- tetragonal AlCu2GaS4 (space group I-4): r²SCAN ratio of the best direction's lattice thermal conductivity to the worst's at 300 K by the Boltzmann equation in r2SCAN 1.03, lattice thermal conductivity in its worst direction at 300 K by the Boltzmann equation in r2SCAN 7.83 W/(m K), mean width of the phonons, as a share of their frequency, at 300 K by the Boltzmann equation in r2SCAN 2.7 %, lattice thermal conductivity in its best direction at 300 K by the Boltzmann equation in r2SCAN 8.09 W/(m K), free path beyond which half of the heat is carried at 300 K by the Boltzmann equation in r2SCAN 289.9 nm, mean lattice thermal conductivity with one isotope of each element at 300 K by the Boltzmann equation in r2SCAN 8.03 W/(m K)
- orthorhombic LaRhS3 (space group Cmcm), temperature: 300: r²SCAN ratio of the best direction's lattice thermal conductivity to the worst's at 300 K by the Boltzmann equation in r2SCAN 2.01, share of the lattice thermal conductivity that is tunnelling between modes at 300 K by the Boltzmann equation in r2SCAN 1 %, share of the heat-carrying phonons' scattering that is by four-phonon collisions at 300 K by the Boltzmann equation in r2SCAN 5 %